{"compound": "PdAg₄Zn₅", "space_group": "P4/mmm", "system": "(101) facet, 9.1 Å film", "method": "HSE06", "remark": "doubtful: it includes the strain energy of another functional's geometry", "surface energy σ [J m-2]": 1.15}
{"compound": "Ni₂Mn₃O₈", "space_group": "C2/m", "system": "substitutional copper on the nickel site, 1 in 8", "method": "PBEsol", "computed energy gap between occupied and unoccupied states [eV]": 0.077}
{"compound": "MgRh₂Si", "space_group": "Fm3̄m", "system": "neutral vacancy on the rhodium sublattice, 32-atom cell, from the pure elements", "method": "LDA", "remark": "doubtful: it includes the strain energy of another functional's geometry", "E_f [eV]": 1.45}
{"compound": "ilmenite-type MgTiO₃", "method": "HSE06", "computed largest spacing between adjacent energy levels near the Fermi level [eV]": 5.253, "computed energy gap between occupied and unoccupied states [eV]": 5.253, "lab value": "band gap = 3.7 eV (298 K)"}
{"compound": "In₂Ga₃Sb₅", "space_group": "I4̄m2", "method": "HSE06", "formation energy per atom [eV/atom]": -0.22}
{"compound": "Cs₂CdNiF₆", "space_group": "Fm3̄m", "system": "neutral vacancy on the cesium sublattice, 30-atom cell, from the pure elements", "method": "r²SCAN", "remark": "not the ground state; doubtful: the run may have ended in a false, metastable or unconverged electronic or spin state", "E_f [eV]": 5.67}
{"compound": "CaHf₃N₄", "space_group": "P6₃/mmc", "method": "HSE06", "formation energy per atom [eV/atom]": -1.70}
{"compound": "PtCu₃", "space_group": "I4/mmm", "system": "(100) facet, 7.4 Å film", "method": "rev-vdW-DF2", "density of states within about 0.2 eV of the Fermi energy [states/eV per atom]": 0.362}
{"compound": "Hg₅SeTe₄", "space_group": "I4̄", "system": "(100) facet, 10.2 Å film", "method": "PBEsol", "surface energy σ [J m-2]": 0.27}
{"compound": "Pb4O2SBr2", "space_group": "C2/m", "system": "(010) surface, 6.1 Å film", "method": "r²SCAN+rVV10", "surface energy σ [J m-2]": 0.60}
{"compound": "stannite Cu₂ZnGeS₄", "system": "substitutional vanadium on the zinc site, 1 in 4", "method": "PBEsol", "remark": "doubtful", "energy of substitution [eV]": 0.74}
{"compound": "CoAu₂Zn₅", "space_group": "I4/mmm", "system": "(100) facet, 5.9 Å film", "method": "LDA", "E_vac − EF [eV]": 4.57}
{"compound": "Ga4Al2PBi5", "space_group": "R3", "method": "PBEsol", "cell volume per atom [Å³/atom]": 29.4}
{"compound": "ScW", "space_group": "P4/nmm", "system": "(101) surface, 11.8 Å film", "method": "PBEsol", "E_vac − EF [eV]": 4.01}
{"compound": "Sc2WBiO8", "space_group": "Cmmm", "system": "(010) surface, 3.4 Å film", "method": "r²SCAN+rVV10", "E_vac − EF [eV]": 5.68}
{"compound": "SrTiO₃", "space_group": "P2₁/m", "method": "HSE06", "a-axis length [Å]": 5.814, "b-axis lattice constant [Å]": 3.845, "lattice parameter c [Å]": 7.882, "crystal density [g/cm^3]": 3.717, "mean distance to the closest neighbouring atom [Å]": 1.948, "β angle of the conventional unit cell [degrees]": 111.5, "lab value": "SrTiO3 (isometric, Pm-3m): density = 5.13 g/cm³ (single crystal)"}